crystal	symmetry	system	theory	result	experiment
trigonal LN(11-20) slab	-	7.6 Å film	LDA	EA 4.74 eV	LiNbO3 (R3c): electron affinity = 1.5 eV
NiPdSi2(100) slab	#4	13.6 Å film	WC	work function 4.83 eV	-
2H-tungsten diselenide	-	As-for-Se substitution (AsSe), 1 in 16	PBE+D3(BJ)	substitutional energy 1.52 eV	-
SnSi2CGe2	#156	neutral Si-on-Ge antisite defect (SiGe) (3-fold site), under -2% of biaxial strain in the (0001) plane (on the ordered crystal's own axes), 54-atom cell, from the pure elements	r2SCAN+D3(BJ)-ATM	energy of formation -0.06 eV	-
SnGeTe2(11-20) slab	#160	8.6 Å film	PBEsol	surface energy 0.31 J m-2	-
Pd2GeSi(100) slab	#51	7.3 Å film	PBE	average distance from each atom to its closest neighbor 2.505 Å; film thickness (nucleus to nucleus) 5.203 Å; minimum distance between any two atoms 2.463 Å	-
Mg3P2 (magnesium phosphide)	#224	(111) facet, 3.5 Å film	r2SCAN	ionization potential (IP) 4.34 eV	-
hexagonal germania	-	B-for-Ge substitution (BGe), 1 in 9	HSE06@PBE	calculated widest band gap in the vicinity of the Fermi level 3.925 eV; calculated electronic gap between occupied and empty levels 1.010 eV; net spin magnetization integrated over the cell 1 μB; highest spin magnetic moment among all atomic sites 0.143 μB	undoped GeO2 (hexagonal, quartz type, P3121): band gap = 6.6 eV